Simulation summary

LaZnIn5 [P4/mmm] was studied in r²SCAN, where its N_5d(EF) of La in states/(eV·La atom) equals 0.41, its N_4f(EF) of La in states/(eV·La atom) equals 0.14, its N_3d(EF) of Zn in states/(eV·Zn atom) equals 0.013, its N_5s(EF) of In in states/(eV·In atom) equals 0.098 and its N_5p(EF) of In in states/(eV·In atom) equals 0.28.

Cs1 Sb1 Tl1 [P1̄, triclinic] was studied in r2SCAN+rVV10, where its real permittivity ε′ at 633 nm equals 11 and its imaginary part of the dielectric function at 633 nm equals 5.1.

KCuF6 [R-3m] was studied in r²SCAN, where its mean atoms-in-molecules (AIM) basin volume for K equals 20.5 Å³, its mean atoms-in-molecules (AIM) basin volume for Cu equals 5.8 Å³ and its mean atoms-in-molecules (AIM) basin volume for F equals 14.4 Å³.

F7 Mn2 [C2/c, monoclinic] was studied in r2SCAN+U+rVV10, where its nearest-neighbour bond length d(Mn–F) equals 1.72 angstrom.

La4RuPd3 [Pmm2] was studied in r²SCAN, where its electric field gradient (EFG) Vzz at ruthenium nuclei equals 6.59 ×10²¹ V/m², its electric field gradient asymmetry η at the ruthenium nucleus equals 0.93, its Ru NQCC (absolute value) equals 73.3 MHz and its maximum ruthenium nuclear quadrupole resonance (NQR) frequency equals 19.6 MHz.

C₃₀H₃₀Fe₂N₆O₁₁ [C2, monoclinic] was studied in r2SCAN+rVV10, where its net magnetization equals 0.00 μB/atom.

O14 P4 V3 [P2₁/c, monoclinic] was studied in r2SCAN+U, where its average QTAIM charge of V equals 1.91 e, its average QTAIM charge of P equals 3.89 e and its average QTAIM charge of O equals -1.52 e.

Within r²SCAN, Y3Mg3PdCuGa [P-6] is found to have a wavelength of the dip in reflectivity of 650 nm and a reflectance at the dip minimum of 57 %.

BaPd2GaAl2 [Cmcm] was studied in r²SCAN, where its Pd NQCC (absolute value) equals 87.6 MHz, its maximum palladium nuclear quadrupole resonance (NQR) frequency equals 24.7 MHz, its electric field gradient (EFG) Vzz at gallium nuclei equals -5.50 ×10²¹ V/m², its electric field gradient asymmetry η at the gallium nucleus equals 0.40, its Ga NQCC (absolute value) equals 22.7 MHz and its maximum gallium nuclear quadrupole resonance (NQR) frequency equals 11.7 MHz.

Within r²SCAN, F8 La1 Sb1 [P2₁/m, monoclinic] is found to have a ratio of bulk to shear moduli (K/G) of 2.30, a speed of sound (longitudinal) of 3.37 km/s, a shear sound velocity of 1.77 km/s, a vm of 1.98 km/s, a Debye characteristic temperature of 237 K and a minimum phonon thermal conductivity of 0.62 W m⁻¹ K⁻¹.

Au4 Er1 [I4/m, tetragonal] was studied in r²SCAN, where its imaginary part of the interband dielectric function at 0.5 eV equals 12, its imaginary part of the interband dielectric function at 0.75 eV equals 14, its imaginary part of the interband dielectric function at 1 eV equals 22, its imaginary part of the interband dielectric function at 1.25 eV equals 37, its imaginary part of the interband dielectric function at 1.5 eV equals 32 and its imaginary part of the interband dielectric function at 2 eV equals 21.

Cd1 Cl6 K1 Tl1 [P312, trigonal] was studied in r2SCAN+rVV10, where its mean atoms-in-molecules (AIM) basin volume for K equals 21.6 Å³, its mean atoms-in-molecules (AIM) basin volume for Tl equals 17.6 Å³, its mean atoms-in-molecules (AIM) basin volume for Cd equals 15.8 Å³ and its mean atoms-in-molecules (AIM) basin volume for Cl equals 33.5 Å³.

ScMg2Ga [P4/mmm] was studied in r²SCAN, where its imaginary part of the interband dielectric function at 0.5 eV equals 54, its imaginary part of the interband dielectric function at 0.75 eV equals 27, its imaginary part of the interband dielectric function at 1 eV equals 20, its imaginary part of the interband dielectric function at 1.25 eV equals 17, its imaginary part of the interband dielectric function at 1.5 eV equals 17 and its imaginary part of the interband dielectric function at 2 eV equals 18.

Cu5 Pd6 W1 [Cmmm, orthorhombic] was studied in r²SCAN, where its average QTAIM charge of W equals 1.15 e, its average QTAIM charge of Pd equals -0.35 e and its average QTAIM charge of Cu equals 0.19 e.

Ag1 Cu4 Sm1 [F4̄3m, cubic] was studied in r²SCAN, where its electric field gradient (EFG) Vzz at samarium nuclei equals 0.00 ×10²¹ V/m², its electric field gradient (EFG) Vzz at copper nuclei equals -3.81 ×10²¹ V/m², its electric field gradient asymmetry η at the copper nucleus equals 0.00, its Cu NQCC (absolute value) equals 20.3 MHz, its maximum copper nuclear quadrupole resonance (NQR) frequency equals 10.1 MHz and its electric field gradient (EFG) Vzz at silver nuclei equals 0.00 ×10²¹ V/m².

Ag3 Ga1 La2 Zn4 [P4̄m2, tetragonal] was studied in r²SCAN, where its absorption cross section per unit volume of a small sphere in water from 400 to 700 nm equals 26 μm²/μm³ and its absorption cross section per unit volume of a small sphere in water from 700 to 1350 nm equals 4.4 μm²/μm³.

Within r2SCAN+U, Cs1 O19 P5 V3 [Cm, monoclinic] is found to have a nearest-neighbour bond length d(P–O) of 1.51 angstrom, a nearest-neighbour bond length d(V–O) of 1.79 angstrom and a nearest-neighbour bond length d(Cs–O) of 3.09 angstrom.

As2 O7 Sr1 Zn1 [P2₁/c, monoclinic] was studied in r²SCAN, where its Zn NQCC (absolute value) equals 16.7 MHz and its maximum zinc nuclear quadrupole resonance (NQR) frequency equals 4.62 MHz.

Within r²SCAN, Ag2 Au3 In1 [Pmmn, orthorhombic] is found to have a formation energy of -0.10 eV atom⁻¹.

Na3 Np1 Se6 V2 [C2/m, monoclinic] was studied in r²SCAN, where its unscreened plasma frequency equals 0.45 eV, its rms band velocity at the Fermi level equals 0.49 ×10⁵ m/s, its resistivity–mean free path product (ρλ) equals 128 ×10⁻¹⁶ Ω m², its smallest principal plasma frequency equals 0.36 eV, its largest principal value of ωp equals 0.58 eV and its resistivity scaling figure of merit ρλ for the best axis equals 89.2 ×10⁻¹⁶ Ω m².

Within HSE, C₁₃H₁₄Co [Pc, monoclinic] is found to have a computed electronic band gap of 2.36 eV.

Ni8 Rh1 Sc3 [R3m, rhombohedral] was studied in r²SCAN, where its net magnetization equals 0.21 μB/atom.

Within r²SCAN, Mg2 Sc5 [I4/mmm, tetragonal] is found to have a C11 of 105 GPa, a C12 of 8.6 GPa, a C13 of 40.6 GPa, a C33 of 70.8 GPa, a C44 of 56.4 GPa and a C66 of 21.6 GPa.

C₅H₉N₂O₈Tb [C222₁, orthorhombic] was studied in r2SCAN+rVV10, where its effective hole mass along the crystallographic c axis equals 3.0 m0, its b-axis hole effective mass equals 17 m0 and its mh* (∥ a) equals 21 m0.

Within r²SCAN, YSc3Au4 [R-3m] is found to have an absorption cross section per unit volume of a small sphere in water from 400 to 700 nm of 26 μm²/μm³ and an absorption cross section per unit volume of a small sphere in water from 700 to 1350 nm of 8.3 μm²/μm³.

Within r²SCAN, La1 Mn4 Si2 [P4₂/mnm, tetragonal] is found to have a cell volume per atom of 17.4 Å3/atom.

Within r²SCAN, Gd2VZnAs2O2 [P-4m2] is found to have a mean atoms-in-molecules (AIM) basin volume for Gd of 15.9 Å³, a mean atoms-in-molecules (AIM) basin volume for V of 12.6 Å³, a mean atoms-in-molecules (AIM) basin volume for Zn of 14.4 Å³, a mean atoms-in-molecules (AIM) basin volume for As of 28.2 Å³ and a mean atoms-in-molecules (AIM) basin volume for O of 12.8 Å³.

Within r2SCAN shifted to the HSE06 gap, Al1 Mg1 Nb1 Os1 [F4̄3m, cubic] is found to have a refractive index extrapolated to infinite wavelength of 4.82, an ion-clamped dielectric constant of 23.2, a 589 nm refractive index of 6.35, a photon energy at which the direct absorption coefficient reaches 1 μm⁻¹ of 1.62 eV, a computed absorption onset relative to the band gap of 0.84 eV and a photon energy at which the direct absorption coefficient reaches 10 μm⁻¹ of 1.66 eV.

Co3 Ga1 Sc2 [P6₃/mmc, hexagonal] was studied in r²SCAN, where its Sc atomic magnetic moment μ(Sc) equals -0.29 μ_B and its Co atomic magnetic moment μ(Co) equals 1.67 μ_B.

AgCu3O4 [P42/m] was studied in r2SCAN+U, where its formation energy equals -0.62 eV atom⁻¹.

As3 Ga1 In2 [I4̄m2, tetragonal] was studied in GW (G0W0@HSE06), where its computed electronic band gap equals 0.70 eV.

In1 Sn3 Sr2 [Cm, monoclinic] was studied in r²SCAN, where its electric field gradient (EFG) Vzz at indium nuclei equals 5.37 ×10²¹ V/m², its electric field gradient asymmetry η at the indium nucleus equals 0.78, its In NQCC (absolute value) equals 100 MHz and its maximum indium nuclear quadrupole resonance (NQR) frequency equals 15.8 MHz.